Calculated properties

lithium cadmium chloride (LiCdCl3) (Pm-3m, #221) | PBEsol | electron effective mass m*: 0.25 m_0
Sn2Cd3SSe4 (Imm2, #44) | optB86b-vdW | electron effective mass m*: 0.34 m_0
Ge2SeS2 (Cc, #9) | PBEsol | electron effective mass m*: 1.15 m_0
AgCs2GaF6 (P-3m1) | LDA | electron effective mass m*: 0.56 m_0
calcium magnesium phosphide (CaMg2P2) (P-3m1, #164) | MGGAC | electron effective mass m*: 0.44 m_0
sodium lead zinc fluoride (Na2PbZnF6) (Fm-3m, #225) | r²SCAN | electron effective mass m*: 0.81 m_0
Na2PH (I4mm, #107) | PBEsol | electron effective mass m*: 0.21 m_0
CsRbCa2Bi2 (P4mm) | v2-sregTM | electron effective mass m*: 0.18 m_0
YAuOSe (Cmme, #67) | r²SCAN | electron effective mass m*: 0.74 m_0
PB3O6 (C2) | LDA | electron effective mass m*: 1.46 m_0
Zn6SSe5 (P3m1) | PBEsol | electron effective mass m*: 0.11 m_0
Na2Al2OSe3 (C2, #5) | HISS | electron effective mass m*: 0.28 m_0
AgAuCuNbTe4 (P222, #16) | HISS | electron effective mass m*: 0.86 m_0
sodium manganese tin iodide (Na2MnSnI6) (R3, #146) | PBEsol | electron effective mass m*: 0.81 m_0
Cs4H4SeS3 (Cm) | PBEsol | electron effective mass m*: 0.38 m_0
SrAg2GeS4 (I222) | optB86b-vdW | electron effective mass m*: 0.25 m_0